Calculated properties

Task: estimate the result of a mean-field microkinetic model on rev-vdW-DF2 (worse than guessing on published processes) for the Ru(dmpd)2/purge/HCOOH/purge cycle for thermal ALD of Ru on Ru(10-11) (doses: 10 Pa for 2 s then 100 Pa for 10 s, with 5 s purges, dmpd: 2,4-dimethylpentadienyl) (remark: this model missed its lab check; the model has no sink for the precursor's carbon, so any that stays limits growth; no sign that the precursor is stable; rests on which adsorbates are assumed to crowd each other; the precursor may go on decomposing, so the real window may end far lower; the film may be impure).
Answer: maximum ALD window temperature in a 50–400 °C scan 400 °C

Q: What does ωB97X-D3(BJ) give for gaseous La(NEtMe)2(OH)⁺ (doublet, cation of: bis(ethylmethylamido)(hydroxo)lanthanum)?
A: The shortest central atom–ligand distance d(La–N) is 2.228 Å, the longest La–N distance from the central atom to a ligand is 2.594 Å, the d(La–O) is 2.130 Å, the nitrogen–lanthanum–nitrogen angle is 94 deg, the θ_min(N–La–O) is 99 deg and the largest angle subtended at La by N and O is 108 deg.

Q: What does r2SCAN+rVV10//rev-vdW-DF2 give for Al(CH3)3 adsorbed on Al/Cu-terminated θ-CuAl2(101) (remark: the same calculation in rev-vdW-DF2 missed its lab check on binding energies; some starts fell apart, so it may be short-lived)?
A: The adsorption free energy in the harmonic approximation at 200 °C and 10 Pa is 0.23 eV, the adsorption free energy in the harmonic approximation at 300 °C and 10 Pa is 0.49 eV and the adsorption free energy in the harmonic approximation at 400 °C and 10 Pa is 0.75 eV.

Q: What does TASK give for a C vacancy with added 4 H near the interface of nitrided SiO2 on the polar faces of 4H-SiC (3.8 Å into the 4H-SiC from interface 1, the Si face, (0001), of 4H-SiC against nitrided SiO2) (remark: one site in one model; shallow levels aren't counted)?
A: The stable charge state q at E_F = E_V (4H-SiC) is 2 e and the most stable charge state when E_F lies at the CBM of 4H-SiC is 0.00 e.

Q: What does binary-encounter-Bethe (BEB) theory on G0W0 levels//ωB97X-D3(BJ) give for gaseous Si(SiH3)Cl2 (name: dichloro(silyl)silicon) (remark: this method missed its lab check)?
A: The maximum total electron ionization cross section σ_max is 14.8 Å².

Task: estimate the HSE06 ΔSCF on r2SCAN+rVV10 geometries result for an N atom (in C8H20HfN2; bonded to 2 C and Hf) of the adsorbed product of the step O-H* + O-Hf(NEt2)3* → (O)2Hf(NEt2)2* + HNEt2 (earlier: Hf(NEt2)4 binds at O-H and loses NEt2 as HNEt2) on hydroxylated monoclinic HfO2(-111) surface (2.3 terminal OH/nm², 2.3 bridging OH/nm²) (coverage 0.76 per nm²) (remark: not checked against measurements; the product may have lower forms).
Answer: N 1s CLS referenced to N bonded to 2 C and Hf in free Hf(NEt2)4 molecule -0.21 eV

Task: estimate the HSE06 result for a complex of a tantalum-on-hafnium substitution and a nitrogen-on-oxygen substitution in ordered Hf0.5Zr0.5O2 (Pc) (polar orthorhombic phase, Hf and Zr in alternate (001) planes, charge +1, spin 1/2, on the O site with 2 Hf and 1 Zr at a mean 2.11 Å, about C1 symmetry, nucleus: O with 1 Ta at 2.15 Å, 2 Zr at 2.17 to 2.31 Å, 1 Hf at 2.18 Å and 1 O at 2.46 Å, 2.63 Å from the atom with the most spin) (remark: this charge is never the stable one).
Answer: ¹⁷O Fermi contact term -19.1 MHz, electron–nuclear dipolar coupling constant T for ¹⁷O (A∥ = A_iso + 2T) -7.55 MHz, ¹⁷O C_Q -2.63 MHz, EFG asymmetry parameter η 0.37, atomic spin population (Voronoi partitioning) 0.044 electrons and s-orbital spin population in the atom's PAW sphere 0.002 electrons

Task: estimate the r2SCAN+rVV10 result for the etch step *GaCl2 + *N + HF(g) + HF(g) → *GaCl2-F + *N-H + HF(g), where F is shared with Ga and Ga (HF splitting its H-F bond over GaCl2 and N, with a second HF as the proton's relay) on GaN(0001), with three Cl for every four top Ga atoms (1.05 nm² cell) (remark: other bonds change too; the polar slab has an unscreened field; the product isn't quite the equation's).
Answer: zero-point vibrational energy correction to the overall reaction energy, separated reactants to separated products 0.13 eV

Q: What does ωB97X-D3(BJ) give for the transition state of the gas-phase ligand exchange Rh(CH2CHCH2)(CO)2 + In(CH3)3 → Rh(CH3)(CO)2 + In(CH2CHCH2)(CH3)2 (singlet path)?
A: The r_In–C (forming bond) is 2.44 Å and the Mayer bond order of the incipient In···C bond is 0.45.

Q: What does G0W0@ωB97X-D3(BJ)//ωB97X-D3(BJ) give for gaseous CoCp(CO)(OH2) (name: aqua(carbonyl)(cyclopentadienyl)cobalt) (remark: not checked against measurements; a ground state's spin is unsure)?
A: The ionisation energy of occupied level 19, counted from the highest, degenerate levels grouped is 15.2 eV, the ionisation energy of occupied level 20, counted from the highest, degenerate levels grouped is 15.3 eV, the ionisation energy of occupied level 21, counted from the highest, degenerate levels grouped is 15.9 eV, the ionisation energy of occupied level 22, counted from the highest, degenerate levels grouped is 17.1 eV, the ionisation energy of occupied level 23, counted from the highest, degenerate levels grouped is 17.5 eV and the ionisation energy of occupied level 24, counted from the highest, degenerate levels grouped is 18.5 eV.

Task: estimate the r2SCAN+rVV10 result for one H2 molecule in non-crystalline WO3 (at one cell's bottleneck, centred 3.45 Å from the nearest atom of the undisturbed glass, closest contact H to O 3.09 Å, at the transition state) (remark: a learned potential made the glass; its cells are open ones, with large voids; the top is approximate, as no saddle converged).
Answer: QTAIM charge of the molecule 0.01 e, bond distance within the molecule 0.743 Å, maximum displacement d_max of any glass atom 0.03 Å and distortion energy of the glass matrix 0.00 eV

Q: What does PBEsol give for the band of the scissor of NH2 bonded to Hf and Si (one mode per cell) at the reacting site after the step N-Hf(NH2)(NMe2)2* + NH3 → N-Hf(NH2)2(NMe2)* + HNMe2 (earlier: Hf(NMe2)4 binds at N-H and loses NMe2 as HNMe2, then NH3 replaces the grafted group's NMe2 with NH2, releasing HNMe2) on β-Si3N4(0001) with 6.0 NH2/nm² and 6.0 NH/nm² (1.5 nm² cell) (remark: not checked against measurements; another conformer than in r2SCAN+rVV10; the product may have lower forms; rough, from few k-points)?
A: The infrared band strength per cell, summed over the two in-plane axes is 65 km/mol.

Task: estimate the PBEsol result for Ru at the Ir(111)/β-Si3N4(0001) coincidence interface (one solute atom per 1.60 nm², matched at 25:3 surface cells, rotated by 30°, Si3N4 strained by 3.2% and 3.2%) (remark: the same calculation in r2SCAN missed its lab check; an idealized interface, with no sites tried inside the Si3N4; the fracture surfaces are metastable).
Answer: solute-induced change in the work of separation per solute atom in the Rice-Wang model, solute on the Ir side after fracture (negative = embrittling) -0.02 eV

Task: estimate the LAK ΔSCF on r2SCAN geometries result for a Zn atom (with a share of the trapped electrons; neighbours O at 1.97, 1.98 and 2.16 Å; nearest metal Zn at 2.48 Å; 1.66 Å from the defect) at an O vacancy holding one H (charge -1; as H on metal; the missing O was bonded to 4 Zn; nearest metals Zn at 1.6 Å, Zn at 1.7 Å, Zn at 1.7 Å, Zn at 2.2 Å and Zn at 3.5 Å) in amorphous oxide of Ga and Zn in the atomic ratio 1:5 (remark: not checked against measurements; a learned potential made the glass; metals trap two of the electrons, and in HSE06 such forms are almost never as stable as charge +1; without the cell's charged background, about 0.2 eV higher per unit of positive charge).
Answer: ΔE_B(Zn 2p) with respect to the pristine-film Zn average -0.08 eV

Q: What does CCSD(T) with measured sublimation enthalpies give for WOF4(g) + 2 H2O(g) → W(s) + 3/2 O2(g) + 4 HF(g)?
A: The enthalpy change of the reaction at 298 K is 9.02 eV.

Q: What does HSE06 give for a complex of a nitrogen-on-oxygen substitution and a hafnium-on-silicon substitution in low quartz (silicon(IV) oxide) (charge +1, spin 1, about C1 symmetry, nucleus: O with 1 Si at 1.61 Å and 1 Hf at 1.88 Å, 2.86 Å from the atom with the most spin)?
A: The smallest-magnitude principal value of the ¹⁷O hyperfine tensor is -0.06 MHz, the ¹⁷O A-tensor eigenvalue of intermediate magnitude is -0.51 MHz, the ¹⁷O HFC principal value A_ii (greatest in magnitude) is -5.04 MHz and the core-polarisation term of the isotropic ¹⁷O HFCC is 1.26 MHz.

Task: estimate the r²SCAN result for a complex of an interstitial hydrogen atom and an oxygen-on-carbon substitution in 4H-carborundum (P6_3mc) (4H polytype, charge -1, on the C site with 4 Si at 1.89 Å) (remark: such values missed their lab check).
Answer: C 1s binding energy shift relative to defect-free bulk in the initial-state approximation (single atom 3.4 Å from the defect centre) -0.50 eV, C 1s binding energy shift from the defect-free crystal in the initial-state approximation, for one atom 3.5 Å from the defect centre (lower value of 2 site types at this distance) -0.53 eV, initial-state ΔE_B(C 1s) w.r.t. perfect crystal (one atom at r = 3.5 Å from defect center, higher-valued of 2 site types at this r) -0.32 eV and C 1s binding energy shift relative to defect-free bulk in the initial-state approximation (single atom 3.6 Å from the defect centre) -0.56 eV

Task: estimate the r2SCAN+rVV10 result for the band of the skeletal bend at Al bonded to four O (the lower in wavenumber of 2 such; 4 modes per cell) at the reacting site after the step O-AlMe(OiPr)* + H2O → O-Al(OH)(OiPr)* + CH4 (earlier: AlMe2(OiPr) monomer binds at O-H and loses Me as CH4) on amorphous InGaZnO4 with 6.9 OH/nm² (1.2 nm² cell) (remark: not checked against measurements; one small patch, and a learned potential made the glass; the product may have lower forms).
Answer: absolute IR intensity A per cell (E-field perpendicular to the surface) 27 km/mol

Q: What does harmonic transition-state theory on r2SCAN+rVV10//rev-vdW-DF2 give for the bond-breaking step IrH(CO)4* → Ir(CO)4* + hydrogen adatom on iridium (111) with a preadsorbed CO density of 5.8 nm⁻² (1.03 nm² cell) (remark: the same calculation in rev-vdW-DF2 missed its lab check on clean surfaces' barriers; the layer rearranges into a higher form than its reference, and a lower one may exist; an adsorbed state may be short-lived; it may split as it lands; only an estimate, as no saddle converged; may be too fast, as any rise to the separated fragments isn't counted)?
A: The log10(k_f/s⁻¹) at 200 °C is 11.5, the log10(k_f/s⁻¹) at 300 °C is 11.9 and the log10(k_f/s⁻¹) at 400 °C is 12.1.

Task: estimate the RPBE//r2SCAN+rVV10 result for the reaction 1/2 S2(g) → S(surface) on Si–Co–Si-terminated CoSi2(111) dosed from the pristine state to 12.8 adsorbed S per nm² (1.10 nm² cell) (remark: not checked against measurements; a rebuilt layer, which a real surface needn't reach).
Answer: cumulative average reaction energy up to this coverage, starting from zero -1.28 eV and average reaction energy from 8.2 per nm² to this coverage -0.73 eV

Task: estimate the HISS result for Mg on Sn's site in rutile SnO2 (P42/mnm) (net spin 2 μB at charge 0 and 1 μB at charge -1) (remark: such barriers missed their lab check, and real ones can be far lower).
Answer: ΔE_b for electron capture, q = 0 (classical, from potential energy curves along the configuration coordinate) 0.16 eV, nonradiative electron capture barrier in the Marcus approximation, charge state 0 before capture 0.17 eV and Marcus barrier height for hole trapping at the defect with charge -1 0.01 eV

Q: What does r²SCAN give for an O atom (bonded to 3 Zn; to 1 In and 3 Zn without the defect; 2.00 Å from the defect) at interstitial H (charge -1; as a hydroxyl; nearest metals Zn at 2.4 Å, Zn at 2.5 Å, In at 2.7 Å, In at 3.0 Å and Zn at 3.1 Å) in amorphous In-Ga-Zn-O (In:Ga:Zn = 5:1:3) (remark: such values missed their lab check; a learned potential made the glass; it may ionize in a larger cell; metals trap two of the electrons, and in HSE06 such forms are almost never as stable as charge +1)?
A: The ¹⁷O quadrupolar coupling constant C_Q is 3.89 MHz and the EFG asymmetry parameter η is 0.79.

Task: estimate the r2SCAN+rVV10 result for an O vacancy near the interface of a HfO2 and SiO2 bilayer on Si(110), HfO2 outermost (0.5 Å into the amorphous SiO2 from interface 1, the upper (110) face of Si against SiO2, total charge 0, reaction: Si-Si + HF → Si-F + H-Si) (remark: one path at one site in one model; not checked against measurements).
Answer: initial-state energy, E_IS, with the lone neutral site and HF in the gas phase as the energy zero 0.96 eV, apparent activation energy relative to the separated neutral site and gas-phase HF 1.18 eV and energy of the reaction-path end point relative to the neutral site and HF at infinite separation -1.35 eV

Q: What does optB88-vdW//rev-vdW-DF2 give for HI on Si-terminated Mo3Si(110) with 6.7 I atoms per nm² preadsorbed (1.35 nm² cell) (remark: the same calculation in rev-vdW-DF2 missed its lab check on clean surfaces)?
A: The adsorbate binding energy (negative = attractive) is -0.34 eV.

Task: estimate the r2SCAN+rVV10 result for a neutral N atom on Ge's site in clean strained Ge(001)-(2×1), ε_∥ = −3.0% (1.20 nm² cell) (remark: this method missed its lab check; may include the trapping of the dopant's carrier).
Answer: segregation energy from the ninth to the top atomic layer, negative if favourable -1.99 eV, ΔE_seg (L9 → L3, trough site between dimer rows), <0 favourable 0.06 eV, energy of the atom in the fourth layer between the dimer rows relative to the ninth layer 0.06 eV, energy of the atom in the fourth layer under a dimer row relative to the ninth layer -0.90 eV and energy change on moving the atom from the ninth to the sixth layer -0.13 eV

Task: estimate the binary-encounter-Bethe (BEB) theory on G0W0 levels//ωB97X-D3(BJ) result for gaseous NiMe2 (name: dimethylnickel) (remark: not checked against measurements; a ground state's spin is unsure).
Answer: Maxwellian EII rate coefficient at kT_e = 2 eV 2.8e-16 m³/s, Maxwellian EII rate coefficient at kT_e = 3 eV 2.1e-15 m³/s, Maxwellian EII rate coefficient at kT_e = 5 eV 1.3e-14 m³/s and Maxwellian EII rate coefficient at kT_e = 10 eV 6.5e-14 m³/s

Q: What does B3LYP-D4/C-PCM give for the fourth transition state in the aqueous cleavage of the Si-N bond of Si(NH2)2(OH)-NHSiH3 (a cluster model of silicon nitride) by acid hydrolysis with H3O⁺ (6 further explicit waters, etchant at 1 mol/L, associative path; at this point: 2 H transfers)?
A: The Si–N distance to the leaving group is 1.735 Å and the absolute value of the imaginary frequency is 662 1/cm.

Task: estimate the r2SCAN ΔSCF on r2SCAN+rVV10 geometries result for an N atom (bonded to 2 C, and to Zn of the surface) of intact adsorbed pyridine on fluorinated wurtzite ZnO(10-10), with 11.9 F per nm² (coverage 0.75 per nm²) (remark: its lab check passed, but had no case like this; the surface is metastable, as it has a lower form; a bond of the surface opens).
Answer: E_B(N 1s) (adsorbate-free surface E_vac = 0, calibrated to one experimental line) 406.52 eV

Q: What does r²SCAN give for Pd at the Σ3 (112)[1-10] symmetric tilt grain boundary in fcc Rh (substituting for Rh 0.5 Å from the boundary plane, one solute atom per 0.71 nm²) (remark: this method missed its lab check)?
A: The segregation energy from substitutional solution in bulk rhodium (negative when the solute is bound) is -0.11 eV.

Task: estimate the LAK on r2SCAN geometries result for an O atom (bonded to 3 In and 1 Zn at 2.08 to 2.50 Å) in amorphous oxide of In and Zn in the atomic ratio 2:1 (defect-free, quenched sample 5) (remark: such values missed their lab check; a learned potential made the glass).
Answer: ¹⁷O quadrupolar coupling constant C_Q 3.38 MHz

Task: estimate the r²SCAN result for a complex of a magnesium-on-zirconium substitution and a carbon-on-oxygen substitution in monoclinic zirconium(IV) oxide (P2_1/c) (in its lowest form at each charge) (remark: the supercell may bias an open shell's anisotropy; not checked against measurements).
Answer: lowest principal elastic dipole moment at charge 0 (positive sign: defect expands the lattice) -4.8 eV, intermediate eigenvalue of the elastic dipole tensor in charge state 0 (positive for lattice expansion) 1.1 eV and highest principal component of the elastic dipole tensor, P_max (charge state 0, positive for expansion of the host) 7.3 eV

Task: estimate the HISS result for interstitial H near the interface of ZrO2/SiO2 on Si(001) (1.0 Å into the amorphous ZrO2 from interface 3, the second interface of SiO2 with ZrO2, bonded to 1 O at charge +1, bonded to 2 Zr at charge -1, Fermi level at the VBM of Si, against H2 molecules) (remark: one site in one model; not converged with the cell's size; its depth differs with its charge; not checked against measurements).
Answer: defect formation energy E_f for q = -1 1.01 eV